Computed values

[LDA] MgFe4Rh5 (space group P4/mmm), (110) surface, 4.2 Å film (remark: doubtful: it includes the strain energy of another functional's geometry): specific surface energy = 2.44 J m-2
[r2SCAN+SOC] HfIn₅Zn₂Zr₃ (space group Pm): formation energy from the elements = -0.37 eV atom⁻¹
[GAM] NiAs-type titanium monoselenide (space group P6₃/mmc), Ge incorporated on the Ti sublattice, site fraction 1/18 (remark: doubtful: it relaxed to a cell whose proportions differ from the given one's by over 8%): substitutional energy = 2.70 eV
[HISS] As₄Ga₄InN(11-20) (space group R3m), 3.9 Å thin film (remark: doubtful: it includes the strain energy of another functional's geometry): specific surface energy = 0.52 J m-2
[PBEsol] Ni4ZrTi3 (space group I4/mmm): DOS near EF (about ±0.4 eV) = 1.197 states/eV per atom, spin polarisation in the vicinity of the Fermi level = -0.51 %, maximum site-projected spin moment = 0.272 μB
[HSE03] NiRh₃Zn₄ (space group P4/mmm), Au incorporated on the Rh sublattice (8-fold site), site fraction 1/12 (remark: doubtful): DOS near EF (about ±0.4 eV) = 0.332 states/eV per atom
[MACE-MPA-0 (machine-learned potential)] Ba₂HgIn (space group Immm): polycrystalline shear modulus in the Voigt-Reuss-Hill approximation = 16.50 GPa, Young's modulus (Voigt–Reuss–Hill average) = 40.79 GPa, C11 = 42.45 GPa, C12 = 17.36 GPa, C44 = 19.83 GPa, Poisson's ratio (Voigt–Reuss–Hill average) = 0.236
[PBEsol] AuCa₂Ga (space group Fm-3m), Cd incorporated on the Ga sublattice, site fraction 1/8: substitutional energy = 0.19 eV
[HSEsol] NbReS4 (space group P-1), sheet, 1 layer: EA = 5.78 eV
[r2SCAN] Al₂V₅(001) (space group C2/m), 19.9 Å thin film: mean NN distance = 2.523 Å, slab thickness between the outermost nuclei = 18.36 Å, shortest nearest-neighbor distance = 2.390 Å
[HSE06] In₃Pd₇ (space group C2/m): DOS near EF (about ±0.2 eV) = 0.225 states/eV per atom
[r2SCAN] TaWS3Te, Br substituting for Te in a sheet, 1 in 6 (remark: doubtful): work function Φ = 5.78 eV
[r2SCAN] B₃Co₇ (space group P6₃mc), Fe incorporated on the Co sublattice (site 1 of 3), site fraction 1/28: lattice parameter along the a axis = 6.965 Å, unit-cell edge length c = 4.287 Å, doped-site bond distance d_avg, averaged over the 3 nearest neighbours = 2.046 Å, relative variation of the volume per atom = 0.142 %
[HSE06] Cu₂MgSe₂(11-20) (space group R-3m), 11.7 Å thin film: EA = 3.94 eV
[SevenNet-l3i5 (machine-learned potential)] Ba₅Ga₂In (space group Fmmm), Sn incorporated on the Ga sublattice, site fraction 1/8: substitutional energy = -0.78 eV
[PBEsol] ScNiGe (space group Pnma), (010) surface, 6.1 Å film: calculated band gap = 0.00 eV
[HSE06] C₂MoTaV(11-20) (space group R3m), 4.5 Å thin film: calculated band gap = 0.00 eV
[MS1] AgRb₅Sb₂ (space group R-3m), neutral Ag vacancy, supercell size: 32 atoms: calculated widest gap in the density of states around EF = 0.700 eV, calculated E_gap (HOMO-LUMO) = 0.318 eV
[BEEF-vdW] Al₂As₂InSb (space group P3m1), Sn incorporated on the As sublattice (site 3 of 4), site fraction 1/12: calculated E_gap (HOMO-LUMO) = 0.000 eV
[r2SCAN] Al₂Ru₃Ti (space group P4/mmm), neutral Ru vacancy (next to 8 Al), supercell size: 24 atoms: average outward relaxation of the first-neighbor shell around the defect = 0.027 Å, greatest distance moved by any host atom = 0.042 Å
[WC] InAlAsSb (space group P3m1), (11-20) surface, 4.3 Å film (remark: doubtful: it includes the strain energy of another functional's geometry): specific surface energy = 0.46 J m-2
[HSE06] cubic magnesium hexafluorozirconate, Nb incorporated on the Zr sublattice, site fraction 1/4: calculated widest gap in the density of states around EF = 5.526 eV, calculated E_gap (HOMO-LUMO) = 2.252 eV, M_tot per cell = 1 μB, maximum site-projected spin moment = 0.816 μB
[BLYP] Pt2Ni3Al5 (space group P4/mmm), (110) surface, 8.3 Å film: work function Φ = 4.38 eV
[PBEsol] Bi₄CaTi₃ (space group Fmmm), Zr incorporated on the Ca sublattice, site fraction 1/4: DOS near EF (about ±0.4 eV) = 0.548 states/eV per atom